DFT results

| Formula | Space group | Case | Theory | Remark | Isotropic ²⁷Al hyperfine coupling a [MHz] | Axial ²⁷Al hyperfine coupling b (A∥ = a + 2b) [MHz] |
|---|---|---|---|---|---|---|
| wurtzite AlN | P63mc | S on N's site next to Ti on Al's site, charge 0, spin 1, about C3v symmetry, nucleus: Al with 4 N at 1.89 to 1.93 Å, 4.35 Å from the atom with the most spin | PBEsol on HSE06 geometries | the isotropic part lacks core polarization | -1.65 | -0.09 |